Q: What does B2GP-PLYP-D3(BJ)//ωB97X-D3(BJ) give for the gas-phase reaction e + Fe(OAc)2 → Fe(OAc) + OAc⁺ + 2e with rearrangement of the cation (remark: not checked against measurements; a ground state's spin is unsure)?
A: The thermochemical threshold energy at 0 K is 12.49 eV.